Computed values

Task: estimate the DFT (r2SCAN) result for hexagonal InPdLa (No. 189).
Answer: plasma energy ħω_p 3.29 eV, rms electron group velocity at E_F 3.14 ×10⁵ m/s, ρ_0λ product 17.4 ×10⁻¹⁶ Ω m², smallest intraband plasma frequency 2.81 eV, plasma frequency along the direction where it is highest 4.08 eV and resistivity × MFP along the best axis 10.8 ×10⁻¹⁶ Ω m²

Task: estimate the DFT (r2SCAN) result for monoclinic Sc4GeSe2S (No. 10).
Answer: E_f -1.7 eV per atom